Fe (iron) (space group Fm-3m), +1% uniaxial strain along [111] | DFT (PBEsol) | a: 3.415 Å | volumetric mass density: 9.311 g/cm^3 | nearest-neighbor distance averaged over all atoms: 2.406 Å | shortest bond length from Fe to its first coordination sphere: 2.406 Å | maximum first-shell bond length around iron: 2.424 Å | average lateral strain: -0.158 %; vs lab value: unstrained Fe (cubic): density = 7.8672 g/cm³ (single crystal, 298 K); unstrained Fe (γ, fcc, Fm-3m): a = 3.59 Å
LaAu6Si2 (space group P4/mmm), +0.8% biaxial strain in the (001) plane | DFT (r2SCAN) | a: 4.478 Å | c: 8.445 Å | volumetric mass density: 13.50 g/cm^3 | nearest-neighbor distance averaged over all atoms: 2.664 Å | shortest bond length from La to its first coordination sphere: 3.250 Å | maximum first-shell bond length around lanthanum: 3.388 Å